DFT results

monoclinic HfO2 [P21/c], Ir on Hf's site, charge 0, spin 1/2, about C1 symmetry | DD-PBE0 on HSE06 geometries | net spin on all the Hf atoms 0.02 electrons | net spin on all the Ir atoms 0.74 electrons | net spin on all the O atoms 0.24 electrons